Simulation summary

According to r²SCAN+rVV10, nickel replacing molybdenum in scheelite-type BaMoO4 [I4_1/a] (substituted fraction x = 1/4) has an energy of substitution of 10.2 eV. At the DFT-PBEsol level, the (110) surface of CoPd2 [Immm] (10.9 Å film) shows a net magnetization of 0.9 μB/atom.